monoclinic Rb2Lu2Ti3O10(100) surface (P2_1/c, No. 14) | DFT-r2SCAN | energy of adsorption of H2O (r²SCAN meta-GGA) -0.72 eV